Simulation summary

- GeAs in C2/m: r²SCANh E_form -0.04 eV/atom
- ScTaAl₂ in No. 139: DFT-r2SCAN E_form -0.30 eV/atom
- Cs₂PbZnO₄ in No. 29, no spin: DFT-r2SCAN E_form -1.38 eV/atom
- RhPt₆Ge in No. 121: DFT-r2SCAN E_form -0.12 eV/atom
- Ag₃Au(SO₄)Te in No. 198: DFT-r2SCAN E_form -0.65 eV/atom
- TaMoC2 in P63/mmc: DFT-PBEsol E_form -0.34 eV/atom
- ScMgHf₁₄C₈N₈ in No. 6: DFT-r2SCAN E_form -1.52 eV/atom
- La₂Sb in No. 139: r²SCAN+rVV10 E_form -0.94 eV/atom
- Pr₂Te₃O₁₂ in No. 164: DFT-r2SCAN E_form -1.85 eV/atom
- Ba₄Sr₁₂LaAsS₁₆ in No. 2: r²SCAN+rVV10 E_form -2.41 eV/atom
- Cd14SnTe16 in Cm: r²SCAN+rVV10 E_form -0.46 eV/atom
- NiPt₃Al₆ in No. 156: DFT-r2SCAN E_form -0.96 eV/atom
- W₄Mo₅Se₂₀S₁₀ in No. 5: HSE06+D3 E_form -0.54 eV/atom
- Cs₂Gd₅Au₂As₅ in No. 139: DFT-r2SCAN E_form -1.20 eV/atom
- Cu₂ZnGeO₄ in No. 13: DFT-HSE06 E_form -1.21 eV/atom
- strontium nitride chloride in No. 166: DFT-r2SCAN E_form -1.68 eV/atom